- trigonal Ba1 Ir1 O6 Si1 (space group P312), strained +6.75% in shear between [0001] and [11-20]: HSE06 net magnetization 0.33 μB/atom
- trigonal S4 V1 Zr1 (space group P-3m1): MS-B86bl net magnetization 0.17 μB/atom